DFT results

With r²SCAN, we obtain for cleavage along a (100) plane doped with S at Mo sites in cubic Mo (space group #229) (S areal density 2.52 nm⁻², i.e. 1 per 4 in-plane primitive cells, uncharged cell, interlayer spacing 1.58 Å at the cut) (remark: r2SCAN probably overstates the clean faces' magnetism) a cohesive stress at a rigid separation of 0.25 Å of 28.6 GPa, a cohesive stress at a rigid separation of 0.45 Å of 36.3 GPa, a cohesive stress at a rigid separation of 0.57 Å of 37.3 GPa, a cohesive stress at a rigid separation of 0.65 Å of 37.0 GPa, a cohesive stress at a rigid separation of 0.9 Å of 33.4 GPa and a cohesive stress at a rigid separation of 1.4 Å of 23.0 GPa. Calculations on cleavage on the (10-10) plane of HfS2 (space group P-3m1) (1T polytype, cut between atomic planes 1.05 Å apart, with S outermost on both sides) with r²SCAN+rVV10 yield a cohesive stress at a rigid separation of 0.15 Å of 9.20 GPa, a cohesive stress at a rigid separation of 0.3 Å of 14.1 GPa, a cohesive stress at a rigid separation of 0.45 Å of 16.0 GPa, a cohesive stress at a rigid separation of 0.53 Å of 16.2 GPa, a cohesive stress at a rigid separation of 0.6 Å of 16.1 GPa and a cohesive stress at a rigid separation of 0.8 Å of 14.5 GPa. Calculations on cleavage on the (0001) plane of MoSe2 (space group P63/mmc) (2H polytype, cut between atomic planes 3.24 Å apart, with Se outermost on both sides) with r²SCAN+rVV10 yield a cohesive stress at a rigid separation of 1.05 Å of 1.52 GPa, a cohesive stress at a rigid separation of 1.4 Å of 1.24 GPa, a cohesive stress at a rigid separation of 1.9 Å of 0.87 GPa, a cohesive stress at a rigid separation of 2.6 Å of 0.51 GPa and a cohesive stress at a rigid separation of 3.6 Å of 0.26 GPa. Calculations on cleavage along a (100) plane doped with Sc at Cu sites in cubic Cu (space group #225) (Sc areal density 3.92 nm⁻², i.e. 1 per 4 in-plane primitive cells, uncharged cell, interlayer spacing 1.79 Å at the cut) with r²SCAN yield a cohesive stress at a rigid separation of 0.25 Å of 15.8 GPa, a cohesive stress at a rigid separation of 0.45 Å of 20.8 GPa, a cohesive stress at a rigid separation of 0.65 Å of 21.9 GPa, a cohesive stress at a rigid separation of 0.9 Å of 20.2 GPa, a cohesive stress at a rigid separation of 1.4 Å of 13.0 GPa and a cohesive stress at a rigid separation of 2.2 Å of 4.92 GPa. Calculations on mode I cleavage on (110) in cubic Ir (space group #225) (cut across the 1.36 Å interlayer gap) with r²SCAN (remark: r2SCAN probably overstates the clean faces' magnetism) yield a cohesive stress at a rigid separation of 1.05 Å of 33.8 GPa, a cohesive stress at a rigid separation of 1.4 Å of 25.8 GPa, a cohesive stress at a rigid separation of 1.9 Å of 15.3 GPa, a cohesive stress at a rigid separation of 2.6 Å of 6.30 GPa and a cohesive stress at a rigid separation of 3.6 Å of 1.44 GPa. Calculations on mode I cleavage on (11-20) in hexagonal Mg (space group #194) (cut across the 1.59 Å interlayer gap) with r²SCAN yield a cohesive stress at a rigid separation of 0.15 Å of 3.49 GPa, a cohesive stress at a rigid separation of 0.3 Å of 5.85 GPa, a cohesive stress at a rigid separation of 0.45 Å of 7.35 GPa, a cohesive stress at a rigid separation of 0.6 Å of 8.18 GPa, a cohesive stress at a rigid separation of 0.8 Å of 8.44 GPa and a cohesive stress at a rigid separation of 1.05 Å of 8.06 GPa. With r²SCAN, we obtain for mode I cleavage on (001) in tetragonal TiBaO₃ (space group #99) (tetragonal perovskite, cleaved between planes 1.97 Å apart, O-terminated on one face and Ba-terminated on the other) (remark: in r2SCAN the structure is unstable, or nearly so, even before it's strained) a cohesive stress at a rigid separation of 0.15 Å of 7.18 GPa, a cohesive stress at a rigid separation of 0.3 Å of 11.1 GPa, a cohesive stress at a rigid separation of 0.45 Å of 12.8 GPa, a cohesive stress at a rigid separation of 0.6 Å of 13.3 GPa, a cohesive stress at a rigid separation of 0.8 Å of 12.9 GPa and a cohesive stress at a rigid separation of 1.05 Å of 11.6 GPa. Calculations on cleavage on the (01-12) plane of TaN (space group P-6m2) (WC-type structure, cut between atomic planes 0.42 Å apart, with N outermost on one side and Ta on the other) with r²SCAN (remark: r2SCAN probably overstates the clean faces' magnetism) yield a cohesive stress at a rigid separation of 0.15 Å of 40.6 GPa, a cohesive stress at a rigid separation of 0.3 Å of 62.4 GPa, a cohesive stress at a rigid separation of 0.45 Å of 71.3 GPa, a cohesive stress at a rigid separation of 0.52 Å of 72.2 GPa, a cohesive stress at a rigid separation of 0.6 Å of 71.3 GPa and a cohesive stress at a rigid separation of 0.8 Å of 62.9 GPa. With r²SCAN, we obtain for mode I cleavage on (101) in monoclinic Ga₂O₃ (space group #12) (prototype: β-Ga2O3, cell: b < c < a, beta = 104°, cut: corrugated, interlock: 1.27 Å, termination: Ga/Ga) (remark: this cut was chosen for its relaxed work, and a flat one may break fewer bonds) a cohesive stress at a rigid separation of 0.15 Å of 30.4 GPa, a cohesive stress at a rigid separation of 0.3 Å of 42.7 GPa, a cohesive stress at a rigid separation of 0.45 Å of 44.8 GPa, a cohesive stress at a rigid separation of 0.6 Å of 43.1 GPa, a cohesive stress at a rigid separation of 0.8 Å of 37.0 GPa and a cohesive stress at a rigid separation of 1.05 Å of 28.4 GPa. With r²SCAN, we obtain for mode I cleavage on (100) in cubic NaCl (space group #225) (both surfaces Na–Cl terminated, initial interplanar distance 2.80 Å at the cleavage plane) a cohesive stress at a rigid separation of 0.39 Å of 3.23 GPa, a cohesive stress at a rigid separation of 0.45 Å of 3.17 GPa and a cohesive stress at a rigid separation of 0.8 Å of 2.62 GPa.